* Ni3S2 in R32, (0001) surface, 7.0 Å film: GGA-PBEsol mean distance to the nearest neighbour 2.187 Å, distance between the film's outermost nuclei 5.939 Å, shortest distance between two atoms 2.151 Å
* cubic palladium diselenide (100) surface in Pa-3, cubic, 12.4 Å thick: DFT-LDA mean distance to the nearest neighbour 2.449 Å, distance between the film's outermost nuclei 10.76 Å, shortest distance between two atoms 2.399 Å
* orthorhombic MoMn intermetallic in Cmmm, orthorhombic, (010) face, 10.6 Å thick: GGA-PBEsol (remark: doubtful) density of states within about 0.2 eV of the Fermi level 1.168 states/eV per atom, spin polarisation near the Fermi level 26.71 %, largest spin moment on one atom 1.960 μB
* V6GaGe in Pm-3: GGA-PBEsol lattice constant a 4.730 Å
* trigonal ordered Mg0.5Zn0.5Se in P3m1, trigonal, neutral Zn self-interstitial, 36-site supercell: GGA-PBEsol largest shift of a host atom 0.101 Å
* monoclinic ordered MoS1.5Se0.5 in C2/m, monoclinic, 2D sheet, thickness 1 layer: PET-OMat-S+D3(BJ) (machine-learned potential) cleavage energy 0.50 J/m²
* orthorhombic ZrSnS4 (zirconium tin sulfide) in Imma, orthorhombic: GGA-PBEsol (remark: doubtful: the result may have an error that comes from the set-up or the analysis) electron effective mass 0.29 electron masses
* trigonal germanium nitride in P31c, trigonal: MACE-MPA-0 (machine-learned potential) formation energy -0.11 eV per atom; vs measured: Ge3N4 (phase not stated): formation enthalpy -68.2 kJ/mol, or -0.101 eV/atom (298 K)
* rhombohedral Sc2Y2AlN5 (scandium yttrium aluminum nitride) in R3m, rhombohedral, neutral Y vacancy (site 1 of 2), 30 atoms per supercell, pure elements as reference: GGA-PBEsol formation energy 8.56 eV
* monoclinic CdHgZnTe3 (cadmium mercury zinc telluride) in Cm, monoclinic: MACE-MPA-0 (machine-learned potential) bulk modulus 37 GPa
* rhombohedral ScTlSe2 (scandium thallium selenide) in R-3m, rhombohedral, (11-20) face, 3.9 Å thick: GGA-PBEsol calculated band gap 1.98 eV
* orthorhombic Mo4Ag intermetallic in Fmmm, orthorhombic, (010) face, 6.6 Å thick: DFT-LDA density of states within about 0.2 eV of the Fermi level 0.936 states/eV per atom